Calculated properties

aqueous cleavage of the Si-Si bond of SiH(OSiH3)2-SiH3 (a cluster model of silicon's native oxide) by F⁻ with NH4⁺, 3 further explicit waters, etchant at 1 mol/L, its parts already together, associative path
functional: ωB97M-V/SMD//B3LYP-D4
remark: this method missed its lab check
Gibbs energy of the product complex relative to the separated reactants (25 °C): -95.3 kJ/mol

breaking of the Zr-O bond in a cluster model of ZrO<sub>2</sub>, Zr(OH)<sub>2</sub>F-OZr(OH)<sub>3</sub>, by HF with H<sub>3</sub>O⁺ participation in the aqueous phase, 3 further explicit waters, etchant at 1 mol/L, its parts already together, a path on which the metal first binds the new group
functional: ωB97M-V/C-PCM//B3LYP-D4
remark: this method missed its lab check; includes the metal's uptake of water; the metal may hold too few waters; forms with a further bridge, which can be much lower, were left out
Gibbs energy of the product complex relative to the separated reactants (25 °C): -221.5 kJ/mol

Si–O bond cleavage in Si(OH)<sub>3</sub>-OH by HF with H<sub>3</sub>O⁺ in aqueous solution, 3 further explicit waters, etchant at 1 mol/L, its parts already together, associative path
functional: LC-ωPBE-D3(BJ)/SMD//B3LYP-D4
remark: this method missed its lab check
Gibbs energy of the product complex relative to the separated reactants (25 °C): -3.2 kJ/mol

cleavage of the Si–O bond of a SiF<sub>2</sub>-O unit in the ring cluster SiF<sub>2</sub>O(SiH<sub>2</sub>O)<sub>4</sub> (modelling SiO<sub>2</sub>) by HF in aqueous solution, 3 further explicit waters, etchant at 1 mol/L, associative path
functional: ωB97M-V/SMD//B3LYP-D4
remark: this method missed its lab check
Gibbs energy of the product complex relative to the separated reactants (25 °C): 25.9 kJ/mol

aqueous cleavage of the Al-O bond of Al(OH)2(H2O)-OSi(OH)3 (a cluster model of a silicate of Al) by oxalic acid, 3 further explicit waters, etchant at 1 mol/L, a path on which the metal first binds the new group
functional: ωB97M-V/SMD//B3LYP-D4
remark: this method missed its lab check; includes the metal's uptake of water; the metal may hold too few waters; forms with a further bridge, which can be much lower, were left out
Gibbs energy of the product complex relative to the separated reactants (25 °C): -66.3 kJ/mol

aqueous cleavage of the Si-O bond of Si(OH)3-OAs(OH)2 (a cluster model of arsenic-doped oxide) by HF with HCl, 3 further explicit waters, etchant at 1 mol/L, its parts already together, associative path
functional: r²SCAN-D4/SMD//B3LYP-D4
remark: this method missed its lab check
Gibbs energy of the product complex relative to the separated reactants (25 °C): -15.4 kJ/mol

aqueous Ge(OH)-OGeOH + HCl reaction (Ge–O cleavage, GeO cluster model), 3 further explicit waters, etchant at 1 mol/L, its parts already together, associative path
functional: r²SCAN-D4/SMD//B3LYP-D4
remark: this method missed its lab check
Gibbs energy of the product complex relative to the separated reactants (25 °C): -34.4 kJ/mol

aqueous cleavage of the Si-O bond of Si(OH)-O at a corner of the cube Si8O12, whose other corners bear H (a cluster model of SiO2) by H3PO4, 3 further explicit waters, etchant at 1 mol/L, associative path
functional: r²SCAN-D4/SMD//B3LYP-D4
remark: this method missed its lab check
Gibbs energy of the product complex relative to the separated reactants (25 °C): 18.0 kJ/mol

Zn-Te bond oxidation in an aqueous medium with Br<sub>2</sub> as the oxidizing agent (ZnTe represented by a Zn(OH)(H<sub>2</sub>O)<sub>2</sub>-TeH cluster), 3 further explicit waters, etchant at 1 mol/L, multistep oxidation
functional: r²SCAN-D4/SMD//B3LYP-D4
remark: this method missed its lab check; a structure keeps a stray imaginary mode; includes the metal's uptake of water; the metal may hold too few waters
Gibbs energy of the product complex relative to the separated reactants (25 °C): -202.5 kJ/mol

the aqueous cleavage of the Ge-O bond of Ge(GeH3)(OH)2-OGeH3 (a cluster model of germanium's native oxide) by HF with H3O⁺, 3 further explicit waters, etchant at 1 mol/L, its parts already together, associative path
functional: ωB97M-V/SMD//B3LYP-D4
remark: this method missed its lab check
Gibbs energy of the product complex relative to the separated reactants (25 °C): -2.4 kJ/mol

the aqueous cleavage of the Si-N bond of SiH(OH)2-NHSiH3 (a cluster model of silicon nitride) by HF2⁻ with NH4⁺, 3 further explicit waters, etchant at 1 mol/L, its parts already together, associative path
functional: LC-ωPBE-D3(BJ)/SMD//B3LYP-D4
remark: this method missed its lab check
Gibbs energy of the product complex relative to the separated reactants (25 °C): -17.4 kJ/mol

aqueous cleavage of the Ga-O bond of Ga(OH)2(H2O)-OZn(OH)(H2O)2 (a cluster model of an oxide of In, Ga, Zn or Sn, such as IGZO or ITO) by HF with H3O⁺, 3 further explicit waters, etchant at 1 mol/L, its parts already together, a path on which the metal first binds the new group
functional: LC-ωPBE-D3(BJ)/SMD//B3LYP-D4
remark: this method missed its lab check; a structure keeps a stray imaginary mode; includes the metal's uptake of water; the metal may hold too few waters; forms with a further bridge, which can be much lower, were left out
Gibbs energy of the product complex relative to the separated reactants (25 °C): -83.4 kJ/mol

aqueous Ge(OH)<sub>3</sub>-OGe(OH)<sub>3</sub> + H<sub>3</sub>PO<sub>4</sub> reaction (Ge–O cleavage, GeO<sub>2</sub> cluster model), 3 further explicit waters, etchant at 1 mol/L, associative path
functional: LC-ωPBE-D3(BJ)/SMD//B3LYP-D4
remark: this method missed its lab check
Gibbs energy of the product complex relative to the separated reactants (25 °C): 11.3 kJ/mol

Hf–O bond cleavage by HCl in the hafnium silicate cluster model Hf(OSiH<sub>3</sub>)<sub>2</sub>(OH)-OSiH<sub>3</sub> in aqueous solution, 3 further explicit waters, etchant at 1 mol/L, its parts already together, a path on which the metal first binds the new group
functional: PBE0-D3(BJ)/SMD//B3LYP-D4
remark: this method missed its lab check; includes the metal's uptake of water; the metal may hold too few waters; forms with a further bridge, which can be much lower, were left out
Gibbs energy of the product complex relative to the separated reactants (25 °C): -39.3 kJ/mol

cleavage of the Si–O bond in Si(OH)<sub>3</sub>-OH by aqueous H<sub>3</sub>PO<sub>4</sub>, 2 further explicit waters, etchant at 1 mol/L, associative path
functional: DLPNO-CCSD(T)/CBS//B3LYP-D4 plus ωB97M-V/SMD solvation
remark: this method missed its lab check
Gibbs energy of the product complex relative to the separated reactants (25 °C): 11.0 kJ/mol

the aqueous cleavage of the B-O bond of B(OH)2-OPO(OH)2 (a cluster model of borophosphosilicate glass) by H3PO4, 3 further explicit waters, etchant at 1 mol/L, associative path
functional: PBE0-D3(BJ)/SMD//B3LYP-D4
remark: this method missed its lab check
Gibbs energy of the product complex relative to the separated reactants (25 °C): -10.2 kJ/mol

aqueous Ti(OH)<sub>3</sub>-OTi(OH)<sub>3</sub> + H<sub>3</sub>PO<sub>4</sub> reaction (Ti–O cleavage, TiO<sub>2</sub> cluster model), no further explicit waters, etchant at 1 mol/L, a path on which the metal first binds the new group
functional: r²SCAN-D4/SMD//B3LYP-D4
remark: this method missed its lab check; includes the metal's uptake of water; the metal may hold too few waters; forms with a further bridge, which can be much lower, were left out
Gibbs energy of the product complex relative to the separated reactants (25 °C): -10.3 kJ/mol

aqueous oxidation of the Si-P bond of Si(OH)3-PH2 (a cluster model of phosphorus-doped silicon) by HO2⁻, 3 further explicit waters, etchant at 1 mol/L, multistep oxidation
functional: DLPNO-CCSD(T)/CBS//B3LYP-D4 plus ωB97M-V/SMD solvation
remark: this method missed its lab check
Gibbs energy of the product complex relative to the separated reactants (25 °C): -430.0 kJ/mol

splitting of the silicon model compound Si(SiH<sub>3</sub>)(OH)<sub>2</sub>-SiH<sub>3</sub> at the Si-Si bond by the HF<sub>2</sub>⁻ anion in water, 6 further explicit waters, etchant at 1 mol/L, associative path
functional: PBE0-D3(BJ)/SMD//B3LYP-D4
remark: this method missed its lab check
Gibbs energy of the product complex relative to the separated reactants (25 °C): -87.9 kJ/mol

Si-O bond breaking by OH⁻(aq) in SiO<sub>2</sub> modeled as a Si(OH)F<sub>2</sub>-OSiH<sub>3</sub> cluster, 6 further explicit waters, etchant at 1 mol/L, associative path
functional: ωB97M-V/C-PCM//B3LYP-D4
remark: this method missed its lab check
Gibbs energy of the product complex relative to the separated reactants (25 °C): -32.8 kJ/mol

aqueous cleavage of the Si-N bond of SiCl(OH)2-NHSiH3 (a cluster model of nitride with leftover Cl) by OH⁻ with N(CH3)4⁺, 3 further explicit waters, etchant at 1 mol/L, its parts already together, associative path
functional: LC-ωPBE-D3(BJ)/SMD//B3LYP-D4
remark: this method missed its lab check
Gibbs energy of the product complex relative to the separated reactants (25 °C): -51.5 kJ/mol